a free-standing (-111) film of 5 cation layers cut from monoclinic (P21/c) HfO2, with 6 H2O taken up on each face per 44 Å² cell; r2SCAN+rVV10 (remark: not checked against measurements); surface stress along the cell's 6.69 Å edge (positive if tensile) 0.74 N/m; surface stress perpendicular to the cell's 6.69 Å edge (positive if tensile) 1.10 N/m; magnitude of the shear surface stress along the cell's 6.69 Å edge 0.21 N/m